Ru(0001), with a full layer of H in fcc hollows, O atom (in CHOS; bonded to C) of reacted COS (turned into CHOS (with H from the slab, on Ru)), coverage 0.99 per nm²
functional: r²SCAN ΔSCF on r²SCAN+rVV10 geometries
remark: not checked against measurements; other products may be lower; a charge-transfer final state, so the main line may lie higher
O 1s CLS vs. C-bonded O in gas-phase COS (WF of the adsorbate-free surface added): -4.11 eV
O 1s core-level shift minus its initial-state part, both relative to O bonded to C in gas-phase COS and with the adsorbate-free surface work function added: -3.45 eV

monoclinic InGaZnO<sub>4</sub> (IGZO) (space group No. 10), oxygen–zinc divacancy, Ga and Zn ordered in rows, charge 0, on the O site with 2 Ga at 1.88 to 2.15 Å and 2 Zn at 1.97 Å, atom: O with 2 Ga at 1.83 Å and 1 Zn at 2.14 Å, 2.1 Å from the defect
functional: HSE06 ΔSCF on r²SCAN geometries
remark: such values missed their lab check
oxygen 1s core-electron binding energy minus its value at the same site in the defect-free lattice: -0.92 eV
O 1s BE shift referenced to the mean over O sites in the pristine host: -0.65 eV

amorphous In-Ga-Zn oxide (In:Ga:Zn = 1:1:4), O atom (neighbours Zn at 1.89 Å (which has 3 O), Zn at 2.05 Å (5 O), Zn at 2.06 Å (4 O), Zn at 2.15 Å (4 O); 2.86 Å from the defect) at an O vacancy (charge 0; the missing O was bonded to 4 Zn; nearest metals Zn at 1.7 Å, Zn at 1.8 Å, Zn at 2.0 Å, Zn at 2.1 Å and Zn at 2.8 Å)
functional: LAK ΔSCF on r²SCAN geometries
remark: not checked against measurements; a learned potential made the glass
O 1s BE shift vs. mean O BE of the defect-free film: 0.14 eV

a-InZnO (In:Zn = 5:1), O atom (neighbours In at 2.04 Å (which has 5 O), In at 2.05 Å (5 O), In at 2.09 Å (4 O); 2.63 Å from the defect) at interstitial H (charge -1; as H on metal; nearest metals In at 1.9 Å, In at 2.3 Å, Zn at 2.6 Å, Zn at 2.9 Å and In at 3.2 Å)
functional: r²SCAN ΔSCF
remark: not checked against measurements; a learned potential made the glass; usually not the lowest form at this charge; without the cell's charged background, about 0.2 eV higher per unit of positive charge
O 1s BE shift vs. mean O BE of the defect-free film: -0.30 eV

α-cristobalite SiO2(101) with 4.9 single silanols per nm², O atom (in a molecule with no bond to the surface; bonded to C and Si; accepting an H bond from O) of intact adsorbed SiMe3(OMe), coverage 0.61 per nm²
functional: HSE06 ΔSCF on r²SCAN+rVV10 geometries
remark: not checked against measurements
core-level O 1s binding-energy shift (relative to O bonded to C and Si in gaseous SiMe3(OMe)): 0.44 eV

amorphous InGaZnO_x (In/Ga/Zn molar ratio 5/1/3), O atom (of a hydroxyl; neighbours Zn at 2.04 Å (which has 4 O), Zn at 2.11 Å (4 O), In at 2.30 Å (5 O); H at 0.991 Å; 0.99 Å from the defect) at an O vacancy holding two H (charge +2; as one H on metal and a hydroxyl; the missing O was bonded to 2 In and 1 Zn; nearest metals In at 2.0 Å, In at 2.1 Å, Zn at 2.3 Å, In at 3.2 Å and Zn at 3.3 Å)
functional: LAK ΔSCF on r²SCAN geometries
remark: a learned potential made the glass; without the cell's charged background, about 0.2 eV higher per unit of positive charge
O 1s BE shift vs. mean O BE of the defect-free film: 1.60 eV

amorphous In2O3, O atom (neighbours In at 2.07 Å (which has 4 O), In at 2.11 Å (5 O), In at 2.17 Å (6 O); 2.59 Å from the defect) at an O vacancy holding one H (charge +1; as H on metal; the missing O was bonded to 3 In; nearest metals In at 1.9 Å, In at 2.3 Å, In at 2.4 Å, In at 3.4 Å and In at 4.0 Å)
functional: r²SCAN ΔSCF
remark: not checked against measurements; a learned potential made the glass; without the cell's charged background, about 0.2 eV higher per unit of positive charge
O 1s BE shift vs. mean O BE of the defect-free film: -0.04 eV

baddeleyite (zirconium oxide), iridium incorporated on the zirconium sublattice, charge -1, atom: O with 1 Ir at 2.02 Å and 2 Zr at 2.04 to 2.09 Å, 2.0 Å from the defect
functional: HSE06 ΔSCF on r²SCAN geometries
remark: such values missed their lab check
oxygen 1s core-electron binding energy minus its value at the same site in the defect-free lattice: 0.16 eV
O 1s BE shift referenced to the mean over O sites in the pristine host: -0.09 eV

amorphous Al<sub>2</sub>O<sub>3</sub> film on amorphous InGaZnO<sub>4</sub>, O atom (bonded to 1 H at 0.98 Å, 1 Al at 1.94 Å and 1 Ga at 1.94 Å; bonded to the added H; 0.9 Å into the amorphous InGaZnO4 from the interface) at a Ga vacancy with added 2 H (charge -1; 2.0 Å into the amorphous InGaZnO4 from the interface) in a stack
functional: r²SCAN ΔSCF on HSE06 geometries
remark: atoms' shifts narrowly missed their lab check; one small model of the interface; includes a wider rearrangement of the stack; a lower structure may be missing
O 1s binding energy shift relative to the average inside the defect-free amorphous InGaZnO<sub>4</sub>: 0.73 eV

amorphous Al<sub>2</sub>O<sub>3</sub> MIM capacitor with Ru(0001) electrodes, O atom (bonded to 1 Al at 1.72 Å and 1 Ru at 1.95 Å with an angle of 116°; 1.9 Å into the amorphous Al2O3 from the electrode's outer plane) in a stack
functional: LAK ΔSCF on r²SCAN geometries
remark: atoms' shifts narrowly missed their lab check; one small model of the interface; the stack has a lower, rebuilt form; the shift's zero is unsure by a few tenths of an eV
O 1s core-level shift with respect to the mean binding energy in a-Al<sub>2</sub>O<sub>3</sub> 3–5.5 Å from the metal: -2.30 eV

SiO<sub>2</sub>/Si(001) structure after nitridation, O atom (bonded to 2 Si at 1.62 to 1.66 Å with an angle of 144°; 3.2 Å from the defect's centre; 1.7 Å into the amorphous SiO2 from the interface) at a Si dangling bond (backed by three Si, a model of the Pb1 centre) (charge -1; 0.3 Å into the Si from the interface) in a stack
functional: r²SCAN ΔSCF on HSE06 geometries
remark: atoms' shifts narrowly missed their lab check; one small model of the interface
O 1s binding energy shift relative to the average inside the defect-free amorphous SiO<sub>2</sub>: -1.32 eV

bare Co(0001) surface, O atom (in OH; bonded to H, and to 3 Co of the surface; one of 2 alike) of reacted H2O2 (split into 2 × OH (on Co)), surface concentration Γ = 1.19 nm⁻²
functional: PBEsol ΔSCF on r²SCAN+rVV10 geometries
remark: not checked against measurements; other products may be lower
shift in oxygen 1s binding energy from that of oxygen bonded to hydrogen and oxygen in H<sub>2</sub>O<sub>2</sub> vapour, once the work function of the surface without the adsorbate is added: -4.09 eV